Calculated properties

formula & space group & method & mixing energy relative to CaMn₂O₈ and CaRe₂O₈ in the P3̄m1 structure [meV/atom] \\
\hline
CaMnReO8 & Cm & r²SCAN+D3(BJ) & -2.227 \\